compound  case  method  remark  result
amorphous HfO2 with 6.7 OH per nm²  reaction O-H* + Hf(MeCp)2Me(OMe) → O-Hf(MeCp)2(OMe)* + CH4 (Hf(MeCp)2Me(OMe) = methoxo(methyl)bis(methylcyclopentadienyl)hafnium) at a full inhibitor layer of butylphosphonic acid (bound by BuPO3H2 + OH* → PC4H10O3* + H2O; 3.3 per nm²), less one molecule per cell,, 1.19 nm² cell  ωB97M-V//r²SCAN+rVV10  not checked against measurements; a product has no bond to the surface, and might desorb; a surface atom is drawn up, over an unknown barrier; one patch of a glass that a learned potential made  ΔEr for forming the adsorbed products from the non-interacting reactants -1.74 eV
the reaction Rh(hfac)(CO)2* + H* → Rh(CO)2* + Hhfac* on Rh(111)  Hhfac: hexafluoroacetylacetone (enol), hfac: hexafluoroacetylacetonate  RPBE//rev-vdW-DF2  this method puts whole depositions too far uphill  ΔE_rxn (species adsorbed separately) 0.12 eV
Si2H6(ads) → 2 SiH3(ads) on Ru(0001) with 11.8 preadsorbed Si atoms per nm²  1.02 nm² cell  optB88-vdW//rev-vdW-DF2  not checked against measurements; the surface itself rearranges; the layer rearranges into a lower form than its reference; the layer has a lower arrangement that the search missed  ΔE_rxn (species adsorbed separately) -1.63 eV
Si(100)-(2×1), with one H on each dimer atom  reaction AcOH → OAc* + H* (by O-H scission, opening one of the surface's Si-Si bonds; AcOH = acetic acid), 1.18 nm² cell  HSE06-D3(BJ)//r²SCAN+rVV10  not checked against measurements  ΔEr for forming the adsorbed products from the non-interacting reactants -0.68 eV
Al(CH3CH(CH2)CH3)3(ad) + TiF4(ad) → Al(CH3CH(CH2)CH3)3F(ad) + TiF3(ad) on γ-TiAl(110) (Al-terminated)  -  optB88-vdW//rev-vdW-DF2  this method puts whole depositions too far uphill  ΔE_rxn (species adsorbed separately) 0.08 eV
pristine Mo(110)  reaction MoCl5 → MoCl5* (between the inhibitors) at a full inhibitor layer of butanethiol (bound by BuSH → C4H9S* + ½ H2; 5.9 per nm²), less one molecule per cell,, 1.54 nm² cell  rev-vdW-DF2//r²SCAN+rVV10  not checked against measurements; its electronic state is in doubt; the inhibitors move aside, over an unknown barrier  ΔEr for forming the adsorbed products from the non-interacting reactants -3.76 eV
surface reaction Mo(OH)Cl4(ads) → MoCl4(ads) + OH(ads) on Mo/N-terminated β-Mo2N(001)  -  optB88-vdW//rev-vdW-DF2  this method puts whole depositions too far uphill  ΔE_rxn (species adsorbed separately) -0.42 eV
*WO2Cl2 + *Zn → *WO2Cl + *ZnCl on W(110)  -  RPBE//rev-vdW-DF2  this method puts whole depositions too far uphill; a pose with a barely broken bond is lower  ΔE_rxn (species adsorbed separately) -0.36 eV